Calculated properties

[r2SCAN] Ba4Zn5Al (I4mm): volume = 32.4 Å³ per atom
[r2SCAN] Li4PbSnO6 (C2): volume = 10.4 Å³ per atom
[r2SCAN] TiNb3Se6 (P6322): volume = 20.7 Å³ per atom
[r²SCAN+U] Sr2Cr(CO3)F5 (P21/c): volume = 13.3 Å³ per atom
[r2SCAN] Ac2TiN3H (Immm): volume = 14.9 Å³ per atom
[r2SCAN] La5Mg3 (P4/mmm): volume = 33.4 Å³ per atom
[r2SCAN] LaMg10Pd2 (Fmmm): volume = 21.9 Å³ per atom
[r2SCAN] Pd6In2P (P-62m): volume = 16.0 Å³ per atom